compound	symmetry	method	energy of formation [eV per atom]	expt.
cubic perovskite RbMgF3	-	r2SCAN0	-3.6	-
KBH4	P42/nmc	PBE	-0.4	KBH4 (Fm-3m): formation enthalpy -0.3928 eV/atom (298 K)
PtGeI6	R3, No. 146	rev-vdW-DF2	-0.2	-
CsAsS2	C2/c	r²SCAN	-0.8	-
LiCrTiO4	Pmc21, No. 26	r2SCAN+U	-2.8	-
Be2B2O5	Imm2, No. 44	r²SCAN	-2.6	-
Gd2Y3P4	C2/m, No. 12	r²SCAN	-1.6	-
Li2MgTl	F-43m, No. 216	r²SCAN	-0.2	-